crystal; case; method; remark; result
wurtzite-phase Al₀.₆₇Sc₀.₃₃N (0001) layer between two grounded Ir-terminated IrAl (001) contacts; abrupt-interface single-domain slab with 8 cation planes, minority cations forming ordered zigzag chains, film lattice imposed in plane on CsCl-type IrAl; TASK on r²SCAN+rVV10 geometries; "the same calculation in r2SCAN+rVV10 missed its lab check; the electrode is strained by up to 5.7%; includes any change in the interface's bonding"; change in the electron barrier on polarization switching (pointing away from the electrode minus toward it) 0.51 eV
ferroelectric o-phase (Pca21) Hf₀.₅Zr₀.₅O₂ (001) layer between two grounded W (110) contacts; abrupt-interface single-domain slab with 8 cation planes, ordered cation arrangement, -1% equibiaxial strain, film lattice imposed in plane on bcc W, zero of polarization at cubic fluorite; PBEsol with a finer k-mesh on r²SCAN+rVV10 geometries; "the same calculation in r2SCAN+rVV10 missed its lab check; includes any change in the interface's bonding"; change in the electron barrier on polarization switching (pointing away from the electrode minus toward it) -0.19 eV
Pt(001)/P4mm-PbTiO₃(001)/Pt(001) junction in short circuit; 9 cation planes thick, ending in TiO2, fcc Pt strained to fit the film, abrupt single-domain model; PBEsol with a finer k-mesh on r²SCAN+rVV10 geometries; "the same calculation in r2SCAN+rVV10 missed its lab check; the film is so thin that its interfaces distort its middle; a band edge is near the Fermi level in r2SCAN+rVV10, so carriers may spill into the film; includes any change in the interface's bonding"; change in the electron barrier on polarization switching (pointing away from the electrode minus toward it) 0.61 eV
a shorted capacitor of tetragonal (P4mm) BaTiO3 (001) between SrO-ended SrRuO3(001) electrodes; 17 cation planes thick, ending in TiO2, at -2% biaxial strain, cubic perovskite SrRuO3 strained to fit the film, abrupt single-domain model; spin-polarized r²SCAN+rVV10 on geometries relaxed without spin; "the same calculation in r2SCAN+rVV10 missed its lab check; sensitive to spin; a band edge is near the Fermi level in r2SCAN+rVV10, so carriers may spill into the film; includes any change in the interface's bonding"; change in the electron barrier on polarization switching (pointing away from the electrode minus toward it) 1.09 eV
a shorted capacitor of wurtzite Al0.67Sc0.33N (0001) between Pt(111) electrodes; 8 cation planes thick, ordered alloy with zigzag chains of the rarer cation, fcc Pt strained to fit the film, abrupt single-domain model, with 1/3 N removed for each outermost cation at its top interface, at the top electrode; RPBE on r²SCAN+rVV10 geometries; "the same calculation in r2SCAN+rVV10 missed its lab check; a band edge may be pinned at the Fermi level; includes any change in the interface's bonding"; change in the electron barrier on polarization switching (pointing away from the electrode minus toward it) 1.26 eV
wurtzite Al₀.₆₇Sc₀.₃₃N(0001) thin-film capacitor with its top and bottom Al(111) electrodes shorted together; 12 cation layers, ordered zigzag chains of the minority cation, mismatch taken up by straining the fcc Al, abrupt interfaces, no domain walls; r²SCAN+rVV10; "this method missed its lab check; an electrode reconstructed; includes any change in the interface's bonding"; "change in the electron barrier on polarization switching (pointing away from the electrode minus toward it) -0.21 eV; change in the electron barrier on polarization switching (pointing away from the electrode minus toward it, scaled to a thick film) -0.21 eV; effective screening length -0.009 Å"
short-circuited Ni(001)/Hf₀.₅Zr₀.₅O₂(001)/Ni(001) capacitor with the film in the ferroelectric Pca2_1 phase; idealized single-domain stack with sharp interfaces, ordered alloy film of 8 cation planes, its in-plane lattice imposed on cubic close-packed Ni, polarization taken as the change from cubic fluorite; RPBE on r²SCAN+rVV10 geometries; "the same calculation in r2SCAN+rVV10 missed its lab check; includes any change in the interface's bonding"; change in the electron barrier on polarization switching (pointing away from the electrode minus toward it) -0.17 eV
Pt(001)/P4mm-BaTiO₃(001)/Pt(001) junction in short circuit; 17 cation-containing layers, TiO₂ facing the electrodes, film at -1% equibiaxial strain, face-centred cubic Pt strained into registry with it, atomically abrupt, monodomain; spin-polarized r²SCAN+rVV10 on geometries relaxed without spin; "the same calculation in r2SCAN+rVV10 missed its lab check; sensitive to the k-mesh; carriers spilled into the film in r2SCAN+rVV10, so barriers and fields reflect a pinned band edge, not the interface; includes any change in the interface's bonding"; change in the electron barrier on polarization switching (pointing away from the electrode minus toward it) 0.77 eV
shorted FeCAP made of (001)-oriented Pca21 HfO₂ and (0001)-oriented, tungsten-terminated WN electrodes; 8 cation monolayers, single-domain state, abrupt contacts to NiAs-type WN strained onto the film, P defined relative to centrosymmetric cubic fluorite; LDA on r²SCAN+rVV10 geometries; "the same calculation in r2SCAN+rVV10 missed its lab check; the electrode is strained by up to 6.7%; includes any change in the interface's bonding"; change in the electron barrier on polarization switching (pointing away from the electrode minus toward it) -0.39 eV
wurtzite Ga₀.₆₇Sc₀.₃₃N(0001) thin-film capacitor with its top and bottom Pt(111) electrodes shorted together; 8 cation layers, ordered zigzag chains of the minority cation, mismatch taken up by straining the fcc Pt, abrupt interfaces, no domain walls; PBEsol with a finer k-mesh on r²SCAN+rVV10 geometries; "the same calculation in r2SCAN+rVV10 missed its lab check; includes any change in the interface's bonding"; change in the electron barrier on polarization switching (pointing away from the electrode minus toward it) -0.26 eV
wurtzite AlN(0001) thin-film capacitor with its top and bottom Mo(110) electrodes shorted together; 12 cation layers thick, bcc Mo strained to match the film, abrupt interfaces, single domain; TASK on r²SCAN+rVV10 geometries; "the same calculation in r2SCAN+rVV10 missed its lab check; includes any change in the interface's bonding"; change in the electron barrier on polarization switching (pointing away from the electrode minus toward it) -0.69 eV
short-circuited Pt(111)/ZrO₂(111)/Pt(111) capacitor with the film in the ferroelectric Pca2_1 phase; tFE = 6 cation layers, Pt (fcc) strained to the FE, abrupt interfaces, single domain, P referenced to Fm-3m fluorite; LDA on r²SCAN+rVV10 geometries; "the same calculation in r2SCAN+rVV10 missed its lab check; includes any change in the interface's bonding"; change in the electron barrier on polarization switching (pointing away from the electrode minus toward it) 0.08 eV
P4mm PbTiO₃(001) ferroelectric capacitor with SrO-terminated SrNbO₃(001) top and bottom electrodes in short circuit; thickness 17 cation planes, terminated by TiO₂, SrNbO₃ in the cubic perovskite structure strained to match the ferroelectric, abrupt junctions, single-domain state; PBEsol on r²SCAN+rVV10 geometries; "the same calculation in r2SCAN+rVV10 missed its lab check; sensitive to the k-mesh; carriers spilled into the film in r2SCAN+rVV10, so barriers and fields reflect a pinned band edge, not the interface; includes any change in the interface's bonding"; change in the electron barrier on polarization switching (pointing away from the electrode minus toward it) 0.53 eV
ferroelectric o-phase (Pca21) Hf₀.₅Zr₀.₅O₂ (111) layer between two grounded Ru (0001) contacts; 6 cation planes thick, ordered alloy, hcp Ru strained to fit the film, abrupt single-domain model, polarization counted from cubic fluorite, with Nb in place of all the outermost cations and 1/2 O added for each outermost cation at its top interface, at the bottom electrode; TASK on r²SCAN+rVV10 geometries; "the same calculation in r2SCAN+rVV10 missed its lab check; includes any change in the interface's bonding"; change in the electron barrier on polarization switching (pointing away from the electrode minus toward it) -0.10 eV
ferroelectric o-phase (Pca21) Hf₀.₅Zr₀.₅O₂ (001) layer between two grounded Mo (110) contacts; 8 cation planes thick, ordered alloy, bcc Mo strained to fit the film, abrupt single-domain model, polarization counted from cubic fluorite, with 1/2 O added and 1/2 H added for each outermost cation at its top interface, at the top electrode; r²SCAN+rVV10; "this method missed its lab check; includes any change in the interface's bonding"; "change in the electron barrier on polarization switching (pointing away from the electrode minus toward it) 0.34 eV; change in the electron barrier on polarization switching (pointing away from the electrode minus toward it, scaled to a thick film) 0.35 eV; effective screening length 0.029 Å"
Ir(001)/P4mm-KNbO₃(001)/Ir(001) junction in short circuit; 17 cation planes thick, ending in NbO2, fcc Ir strained to fit the film, abrupt single-domain model; r²SCAN+rVV10; "this method missed its lab check; sensitive to the k-mesh; carriers spilled into the film in r2SCAN+rVV10, so barriers and fields reflect a pinned band edge, not the interface; includes any change in the interface's bonding"; "change in the electron barrier on polarization switching (pointing away from the electrode minus toward it) 0.75 eV; change in the electron barrier on polarization switching (pointing away from the electrode minus toward it, scaled to a thick film) 1.14 eV; effective screening length 0.134 Å"
P4mm PbTiO₃(001) ferroelectric capacitor with RuO₂-terminated SrRuO₃(001) top and bottom electrodes in short circuit; 17 cation planes thick, ending in PbO, cubic perovskite SrRuO3 strained to fit the film, abrupt single-domain model, with Sr in place of all the outermost cations at its top interface, at the top electrode; RPBE on r²SCAN+rVV10 geometries; "the same calculation in r2SCAN+rVV10 missed its lab check; carriers spilled into the film in r2SCAN+rVV10, so barriers and fields reflect a pinned band edge, not the interface; sensitive to spin; a band edge is near the Fermi level in r2SCAN+rVV10, so carriers may spill into the film; includes any change in the interface's bonding"; change in the electron barrier on polarization switching (pointing away from the electrode minus toward it) 1.69 eV
wurtzite-phase AlN (0001) layer between two grounded Al-terminated CoAl (001) contacts; 8 cation planes in the film, lattice mismatch taken up by straining the CsCl-type CoAl, sharp-interface monodomain model; RPBE on r²SCAN+rVV10 geometries; "the same calculation in r2SCAN+rVV10 missed its lab check; includes any change in the interface's bonding"; change in the electron barrier on polarization switching (pointing away from the electrode minus toward it) -1.07 eV
a shorted capacitor of polar (Pca21) Hf0.5Zr0.5O2 (001) between Si-ended CoSi2(001) electrodes; 12 cation planes thick, ordered alloy, fluorite-type CoSi2 strained to fit the film, abrupt single-domain model, polarization counted from cubic fluorite; RPBE on r²SCAN+rVV10 geometries; "the same calculation in r2SCAN+rVV10 missed its lab check; the electrode is strained by up to 5.1%; includes any change in the interface's bonding"; change in the electron barrier on polarization switching (pointing away from the electrode minus toward it) 0.02 eV
a shorted capacitor of wurtzite Al0.75Sc0.25N (0001) between Cr(111) electrodes; 8 cation planes thick, ordered alloy with zigzag chains of the rarer cation, bcc Cr strained to fit the film, abrupt single-domain model; LDA on r²SCAN+rVV10 geometries; "the same calculation in r2SCAN+rVV10 missed its lab check; the electrode is strained by up to 7.1%; an electrode reconstructed; sensitive to spin; includes any change in the interface's bonding"; change in the electron barrier on polarization switching (pointing away from the electrode minus toward it) -0.03 eV